First-principles data

Compound, Space group, Theory, Remark, Magnetic moment per atom [μ_B/atom]
GeV2S5, No. 2, r2SCAN+rVV10, -, 0.00
Ho5Cr2O12 (holmium chromium oxide), No. 5, r2SCAN+U, 4f moments left out; the magnetic order is undecided, 0.16
CaRuO3(O2), C2/m, r2SCAN, -, 0.00
La3SrSbSe4, No. 146, r2SCAN, -, 0.00
CuCrTiO4 (copper chromium titanium oxide), No. 4, r2SCAN+U, -, 0.00
BaPdAl2O5 (barium palladium aluminum oxide), No. 20, r2SCAN, -, 0.00
intermetallic MnCo5Al6, No. 65, r2SCAN, -, 0.14
Tc2Ti3ZrSr6O18, No. 79, r2SCAN+U, -, 0.00